First-principles data

[LDA] Ag1 As1 Fe1 (001) surface [No. 129], 12.2 Å slab (remark: doubtful): work function = 3.9 eV
[RPBE+D3] As1 B1, neutral boron monovacancy in a sheet, supercell of 32 atoms (remark: doubtful): work function = 5.0 eV
[PBE] FeCo2Ni2 [I4/mmm], (110) surface, 7.0 Å film: work function = 4.6 eV
[PW91] TiPdSi2 [P21/m], (010) surface, 5.3 Å film: work function = 4.4 eV
[PBEsol] Al1 Ga1 In1 N3 (11-20) surface [No. 156], 9.1 Å slab: work function = 4.8 eV
[r²SCAN] CsCl-type GdCd (110) surface, 5.3 Å slab: work function = 3.4 eV
[PBE+D3(BJ)] Ag2 Cu1 In1 (100) surface [No. 119], 8.1 Å slab: work function = 4.2 eV
[PBEsol] Ni1 P1 (010) surface [No. 61], 10.3 Å slab: work function = 5.1 eV